| compound | case | theory | remark | result |
|---|---|---|---|---|
| amorphous In-Ga-Zn oxide (In:Ga:Zn = 3:1:1) | In atom (bonded to 5 O and 1 H; to 6 O without the defect; 1.83 Å from the defect) at an O vacancy holding one H (charge -1; as H on metal; the missing O was bonded to 3 In; nearest metals In at 1.8 Å, In at 2.0 Å, In at 2.5 Å, Zn at 2.6 Å and In at 3.6 Å) | r²SCAN | such values missed their lab check, which had only other elements; a learned potential made the glass; metals trap two of the electrons, and in HSE06 such forms are almost never as stable as charge +1 | QCC C_Q for In-115 131 MHz; quadrupolar asymmetry parameter ηQ 0.56 |
| a-InGaZnO4 | In atom (bonded to 6 O at 2.05 to 2.37 Å), defect-free, quenched sample 7 | HSE06 on r2SCAN geometries | such values missed their lab check, which had only other elements; a learned potential made the glass | QCC C_Q for In-115 -222 MHz |
| amorphous mixed oxide of indium, gallium and zinc in the atomic proportions 2:1:2 | In atom (neighbours O at 2.04, 2.06, 2.16 and 2.27 Å; H at 1.80 Å; nearest metal Zn at 2.78 Å; 1.8 Å from the defect) at interstitial H (charge -1; as H on metal; nearest metals In at 1.8 Å, Zn at 1.8 Å, In at 3.0 Å, Zn at 3.1 Å and Zn at 3.2 Å) | HSE06 on r2SCAN geometries | such values missed their lab check, which had only other elements; a learned potential made the glass; usually not the lowest form at this charge | QCC C_Q for In-115 -194 MHz; quadrupolar asymmetry parameter ηQ 0.58 |
| amorphous mixed oxide of indium, gallium and zinc in the atomic proportions 10:1:1 | In atom (bonded to 6 O; 3.54 Å from the defect) at an O vacancy holding one H (charge -1; as H on metal; the missing O was bonded to 4 In; nearest metals In at 2.2 Å, In at 2.2 Å, In at 2.2 Å, In at 2.3 Å and In at 3.6 Å) | LAK on r2SCAN geometries | such values missed their lab check, which had only other elements; a learned potential made the glass; it may ionize in a larger cell; metals trap two of the electrons, and in HSE06 such forms are almost never as stable as charge +1 | QCC C_Q for In-115 -225 MHz |
| a-In2O3 | In atom (with a share of the trapped electrons; neighbours O at 2.10, 2.18, 2.19 and 2.25 Å; nearest metal In at 2.83 Å; 3.87 Å from the defect) at interstitial H (charge -1; as a hydroxyl; nearest metals In at 2.6 Å, In at 2.7 Å, In at 2.8 Å, In at 2.8 Å and In at 3.1 Å) | r²SCAN | such values missed their lab check, which had only other elements; a learned potential made the glass; it may ionize in a larger cell; metals trap two of the electrons, and in HSE06 such forms are almost never as stable as charge +1; includes a lasting rearrangement of the glass | QCC C_Q for In-115 -190 MHz; quadrupolar asymmetry parameter ηQ 0.83 |
| amorphous In-Ga-Zn oxide (In:Ga:Zn = 5:1:3) | In atom (bonded to 6 O at 2.13 to 2.27 Å) (the higher in coupling of 2 such), defect-free, quenched sample 2 | HSE06 on r2SCAN geometries | such values missed their lab check, which had only other elements; a learned potential made the glass | QCC C_Q for In-115 131 MHz |
| In-Zn-O in the amorphous phase (In:Zn at. ratio 2:1) | In atom (bonded to 6 O at 2.07 to 2.34 Å), defect-free, quenched sample 1 | r2SCAN with semicore states | such values missed their lab check, which had only other elements; a learned potential made the glass; the sign means little, as η is near 1 | QCC C_Q for In-115 -257 MHz |
| In-Ga-O in the amorphous phase (In:Ga at. ratio 1:5) | In atom (bonded to 5 O at 2.09 to 2.16 Å), defect-free, quenched sample 2 | r²SCAN | such values missed their lab check, which had only other elements; a learned potential made the glass | QCC C_Q for In-115 145 MHz; quadrupolar asymmetry parameter ηQ 0.76 |